## SnHfGe2 (P3m1)
HSE06 results
volume: 28.8 Å³/atom

## Sn2NbTe2 (I4/mmm)
rVV10 results
volume: 26.6 Å³/atom

## NiPtPb2 (P-3m1)
PBEsol results
C13: 81.59 GPa
C33: 203.7 GPa
C44: 53.56 GPa
polycrystalline Poisson's ratio ν (Hill average): 0.335
isotropic aggregate V_P: 3.429 km/s
v_t (polycrystal): 1.707 km/s

## In2Ga3As4Sb (R3m)
PBEsol results
formation enthalpy: -0.20 eV/atom

## MgZnGa4O8 (F-43m)
r2SCAN results
conduction-band effective mass: 0.28 m₀

## Hf3TiC4 (Pmmm)
r2SCAN results
volume: 11.9 Å³/atom

## Hg2Ge2P3Sb (C2)
PET-OMat-S+D3(BJ) (machine-learned potential) results
B_0: 63 GPa

## Be4ZnCdSe6 (P1)
rSCAN results
conduction-band effective mass: 0.39 m₀

## In3BiTe4 (I4/mmm)
r2SCAN results
formation enthalpy: -0.32 eV/atom

## CdZn2Ga (P4/mmm)
PET-MAD-S 1.6 (machine-learned potential) results
volume: 17.5 Å³/atom

## Zr2TiSe3H3I3 (Cm)
PET-OMAD-S+D3(BJ) (machine-learned potential) results
isotropic shear modulus μ (Hill approximation): 36.99 GPa
E_VRH: 90.38 GPa
highest phonon frequency at q = 0 for the cell used in the calculation: 1170 1/cm
ΔH_mix relative to ZrSeHI (R3m) and TiSeHI (R3m): 8.815 meV per atom
polycrystalline Poisson's ratio ν (Hill average): 0.222

## HfNb2Mo3 (Amm2), at the lattice parameters of TiNb2Mo3
r2SCAN results
mean density of states in a window of roughly ±0.2 eV centred on E_F: 0.839 states/eV per atom
Drude plasma energy ħω_p averaged over directions: 6.896 eV
ρ_0λ averaged over transport directions: 6.774 10⁻¹⁶ Ω m²

## Ga4PSb3 (Cm), -0.8% equibiaxial strain in (001)
PBEsol results
volume: 26.0 Å³/atom

## RaCaPd2O6 (P3m1)
LDA results
average ε_∞: 5.557
mean long-wavelength refractive index: 2.357

## Cu4AlGaS6 (Cm)
MS0 results
remark: doubtful: it includes the strain energy of another functional's geometry
ΔH_mix relative to Cu2AlS3 (Imm2) and Cu2GaS3 (Imm2): 0.481 meV per atom

## VCrNi10 (C2/m)
N12 results
mean density of states in a window of roughly ±0.4 eV centred on E_F: 1.308 states/eV per atom
degree of spin polarisation around E_F: 9.94 %
maximum spin magnetic moment on a single atom: 1.359 μB
ΔH_mix relative to CrNi5 (Cmmm) and VNi5 (Cmmm): -0.923 meV per atom